When Fe diffusing by the vacancy mechanism in nickel monosilicide (Pnma) (on Ni's site, paired with a vacancy of Ni, axes b < a < c) is calculated with optB86b-vdW on r2SCAN geometries (remark: not checked against measurements), the binding energy of the solute–vacancy pair (positive values mean binding) is 0.04 eV.
When carbon adatom on a free-standing trigonal-prismatic (2H) WSe2 monolayer is calculated with r2SCAN+rVV10 (remark: the same atoms are lower as another defect; not checked against measurements), the formation energy when neutral (from graphite) is 6.14 eV.
We ran r2SCAN with HSE06 band edges on interstitial P in HfZrO4 (P-1) (an ordered alloy) (remark: a lower state may be missing; the host's gap may be too narrow) and found that its (+/3+) CTL above the VBM is 3.46 eV, its (+/3+) CTL below the CBM is 1.92 eV, its (−/+) CTL above the VBM is 4.03 eV, its (−/+) CTL below the CBM is 1.35 eV, its (3−/−) CTL above the VBM is 4.38 eV and its (3−/−) CTL below the CBM is 1.00 eV.
When Cr incorporated on the Ga sublattice (Cr(Ga)) in ordered Ga0.125Al0.875N (Cm) (an ordered alloy, in the growth that favours it most, with chemical potentials relative to the elements of -0.46 eV for Cr and -0.01 eV for Ga) is calculated with r2SCAN with HSE06 band edges (remark: not checked against measurements), the defect formation energy of the +2 charge state for EF at the valence band edge is -1.60 eV, the defect formation energy of the +1 charge state for EF at the valence band edge is -1.05 eV, the defect formation energy of the 0 charge state for EF at the valence band edge is 1.77 eV, the defect formation energy of the -1 charge state for EF at the valence band edge is 5.63 eV, the defect formation energy of the -2 charge state for EF at the valence band edge is 10.68 eV and the defect formation energy at mid-gap is 1.56 eV.
When a Ga interstitial (Ga(i)) in indium gallium zinc oxide (P2/m) (with its cations ordered, net spin 1 μB at charge +2 and 0 μB at charge +1, in a metastable form at charge +1) is calculated with hybrid DFT (HSE06) (remark: one charge is never the lowest (negative U); the same atoms are lower as another defect), the (+/2+) CTL above the VBM is 2.71 eV and the (+/2+) CTL below the CBM is 0.31 eV.
We ran HSE06//r2SCAN+rVV10 on initially bare wurtzite ZnO(10-10), after replacing 3.0 O per nm² by 2 Cl each (1.34 nm² cell) (remark: a rebuilt layer, which a real surface needn't reach) and found that its E_VBM − E_vac of the slab is -7.26 eV and its absolute conduction band edge energy of the slab (vacuum scale) is -4.62 eV.
When *NH2 → *NH + *H on the Hf/N-terminated HfN(100) facet is calculated with rev-vdW-DF2 (remark: not checked against measurements; the program warned about an electronic state), the ΔE of reaction with adsorbates at infinite separation is 0.66 eV.
When the gas-phase dissociative ionization e⁻ + Si(iPr)F3 → SiF3⁺ + iPr + 2 e⁻ is calculated with PBE0-D3(BJ)//ωB97X-D3(BJ) (remark: not checked against measurements), the thermochemical threshold Eth(0 K) is 13.05 eV.
When HgCd2 (I4/mmm) (r2SCAN structure) is calculated with LAK, the ρλ along the a axis at constant λ is 11.1 ×10⁻¹⁶ Ω m², the (ρ₀λ)_c, constant mean free path is 11.1 ×10⁻¹⁶ Ω m² and the resistivity scaling figure of merit ρλ (constant-λ approximation, from orientation-averaged σ) is 11.1 ×10⁻¹⁶ Ω m².
When the displacement of H2O from [In(H2O)6]³⁺ by N2H4 to form [In(N2H5)(OH)(H2O)4]³⁺ in aqueous solution (ligand, in any protonation state: hydrazine) is calculated with ωB97M-V/C-PCM//B3LYP-D4 with no outer waters (remark: the same calculation in ωB97M-V/SMD missed its lab check), the lg K for complex formation at 25 °C is 9.1.
We ran r2SCAN ΔSCF on r2SCAN+rVV10 geometries on a Cl atom (in Cl3Zr; bonded to Zr; one of 3 alike) of reacted ZrCl4 (split into Cl3Zr (on O) and Cl (on Si)) on dried a-SiO2 with strained, exposed Si atoms and 1.4 free OH groups per nm² (coverage 0.69 per nm²) (remark: its lab check passed, but had no case like this; one small patch, and a learned potential made the glass; the surface is metastable, as it has a lower form; other products may be lower) and found that its Cl 2p3/2 BE (vs. E_vac of the adsorbate-free surface, one-point calibration to experiment) is 205.22 eV.
When tricarbonyl(trimethylenemethane)ruthenium adsorbed on a full inhibitor layer of bis(dimethylamino)dimethylsilane (bound by SiMe2(NMe2)2 + H* → SiC4H12N* + C2H7N; 1.7 per nm²), less one molecule per cell, on amorphous HfO2 with 6.7 OH per nm² (1.19 nm² cell) is calculated with transition-state theory on r2SCAN+rVV10 (remark: not checked against measurements; one patch of a glass that a learned potential made; with estimated vibrations), the Arrhenius E_des for intact molecular desorption at 250 °C is 0.90 eV, the base-10 logarithm of the Arrhenius A factor for non-dissociative desorption in s⁻¹ at 250 °C is 17.1, the log10(k_des/s⁻¹) for molecular desorption at 150 °C is 6.3, the log10(k_des/s⁻¹) for molecular desorption at 250 °C is 8.4 and the log10(k_des/s⁻¹) for molecular desorption at 350 °C is 9.8.
We ran PBEsol + non-self-consistent spin-orbit coupling on rescaled r2SCAN geometries on a free-standing 1.09 nm thick (110) film of iridium (Fm-3m) (8 atomic layers, with 9.5 H atoms/nm² adsorbed in an ordered layer on the top face, 300 K, current along [001]) (remark: not checked against measurements) and found that its ballistic conductance per unit width at E − EF = -0.2 eV is 12.1 G₀/nm, its ballistic conductance per unit width at E − EF = -0.1 eV is 14.2 G₀/nm, its ballistic conductance per unit width at E − EF = +0.1 eV is 13.6 G₀/nm and its ballistic conductance per unit width at E − EF = +0.2 eV is 13.7 G₀/nm.
When the gas-phase dissociation GeMe3(vinyl) → GeMe2(vinyl) + CH3 is calculated with CCSD(T)//ωB97X-D3(BJ) (remark: not checked against measurements), the dissociation energy at 0 K is 3.42 eV.
When the gas-phase dissociative electron attachment e⁻ + BaI → Ba + I⁻ is calculated with PBE0-D3(BJ)//ωB97X-D3(BJ) (remark: not checked against measurements; the neutral has a lower form), the thermochemical threshold Eth(0 K) is 0.44 eV.
We ran DFT (r2SCAN) on interstitial H in amorphous In-Ga oxide (In:Ga = 2:1) (Fermi level at the conduction band minimum, against ½H2) (remark: a learned potential made the glass; the activation energy is too high, to judge by measurements) and found that its standard deviation over samples of the lowest formation energy plus long-range migration barrier, charge +1 is 0.07 eV.